Simulation summary

We ran HSE06+D3 on a sheet of dehydroxylated pyrophyllite (Al2Si4O11) in P-1 (2 layers) and found that its CBM depth below vacuum is 1.91 eV.
When the BaCaGa(101) surface in P4/nmm (8.6 Å film) is calculated with MACE-MPA-0 (machine-learned potential), the surface energy σ is 0.41 J/m2.
We ran MACE-MPA-0 (machine-learned potential) on AlCuNiZr in P-6m2 (remark: without LO-TO splitting) and found that its highest phonon wavenumber at q = 0 (without LO–TO splitting) is 312 cm⁻¹.
When the PdTa5(010) surface in Cmmm (20.2 Å film) is calculated with optB88-vdW (remark: doubtful: it includes the strain energy of another functional's geometry), the surface energy σ is 2.98 J/m2.
When Au substituting for Pd (next to 3 Ge and 9 Pd) in Pd25Ge9 in P-3 (1 in 25) is calculated with r2SCAN, the substitutional energy is 0.63 eV.
We ran r2SCAN on Ni substituting for Rh in W2RhCo in I4/mmm (1 in 8) and found that its lattice constant a is 3.785 Å, its c-axis lattice parameter is 7.644 Å, its average distance from the dopant site to its 12 nearest neighbors is 2.659 Å and its relative change in mean atomic volume is -0.700 %.
When the CaTl3(311) surface in Pm-3m (8.6 Å film) is calculated with mBEEF, the vacuum work function is 3.39 eV.
When a gallium-on-indium substitution in Ca2InZn3 in Cm (1 in 4) is calculated with PBEsol, the substitutional energy is -0.15 eV.